Computed values

AuSn4 (C2/c), neutral hydrogen interstitial, 30-site supercell / PBE / density of states within about 0.4 eV of the Fermi level: 0.385 states/eV per atom
diamond-cubic Ge, substitutional arsenic impurity, 6.25% As doping / r2SCAN / density of states within about 0.4 eV of the Fermi level: 0.192 states/eV per atom
Nb2Mo2SeS5 (Pm) / r2SCAN / density of states within about 0.4 eV of the Fermi level: 0.358 states/eV per atom / energy of mixing from NbMoSe3 and NbMoS3 in the P21/m structure: 7.242 meV/atom
omega-phase Zr, neutral vacancy (14-fold site), 36-site supercell / r2SCAN / density of states within about 0.4 eV of the Fermi level: 0.980 states/eV per atom
CdSn5O6 (Pmm2), substitutional nitrogen impurity at the oxygen site (site 2 of 4), 8.33% N doping / rVV10 / density of states within about 0.4 eV of the Fermi level: 0.123 states/eV per atom
C40 NbSi2 (P6422) / PBEsol / density of states within about 0.4 eV of the Fermi level: 0.328 states/eV per atom
Ba5Ge3 (P4/ncc) / PBEsol (remark: doubtful: the average over energy may be far from the value at the Fermi level itself, and can even change the other way) / density of states within about 0.4 eV of the Fermi level: 0.628 states/eV per atom
Ti2CoPtSi2 (P21/m) / PBEsol / density of states within about 0.4 eV of the Fermi level: 0.656 states/eV per atom
TaNbC2 (P-6m2), neutral C vacancy (next to 2 Nb and 3 Ta), 48-atom cell / LDA / density of states within about 0.4 eV of the Fermi level: 0.367 states/eV per atom
Hf5CN4 (Immm), neutral N vacancy (site 2 of 2), 30-atom cell / LAK / density of states within about 0.4 eV of the Fermi level: 0.260 states/eV per atom
TiZr3SSe7 (P3m1), neutral missing zirconium atom (site 2 of 3), 36-site supercell / GFN1-xTB (tight binding) (remark: doubtful: it relaxed to a cell whose proportions differ from the given one's by over 8%) / density of states within about 0.4 eV of the Fermi level: 0.912 states/eV per atom
HfNbCN (P-6m2) / PBEsol / density of states within about 0.4 eV of the Fermi level: 0.178 states/eV per atom